Formula & Case & Theory & Remark & Result \\
\hline
Ge(111):H with one H on every atop site & band of the symmetric C-H stretch of CH3 bonded to N (6 modes per cell) at the reacting site after the step Ge-H* + Hf(NMe2)4 → Ge-Hf(NMe2)3* + HNMe2, lateral cell size 1.2 nm² & rev-vdW-DF2 & the product may have lower forms & harmonic wavenumber (intensity-weighted mean) 2872 cm-1 \\
one HCl molecule on free-standing monolayer h-BN with a triangular 16-atom hole (ten B and six N) whose 12 rim atoms are replaced by O & faces of the relaxed defect differ, and one is labelled the upper face & RPBE-D3(0) on r²SCAN+rVV10 geometries & r2SCAN+rVV10 missed its lab check on the few such cases measured; partly strain, at r2SCAN+rVV10's lattice constant & barrier to pass through the sheet from its physisorption well on the upper side 0.097 eV \\